DFT results

According to r²SCAN on HSE06 geometries, a Hf–vacancy defect pair (Hf_Y–V_Y) in cubic yttrium(III) oxide [Ia-3, No. 206] (charge -1, spin 1/2, on the Y site with 6 O at a mean 2.28 Å and the Y site with 6 O at a mean 2.28 Å, about C1 symmetry, nucleus: Y with 6 O at 2.11 to 2.40 Å, 2.4 Å from the atom with the most spin) (remark: this charge is never the stable one; the isotropic part lacks core polarization) has an isotropic hyperfine constant a of yttrium-89 of 5.40 MHz and an anisotropic ⁸⁹Y hyperfine parameter b (A∥ = a + 2b) of -0.88 MHz.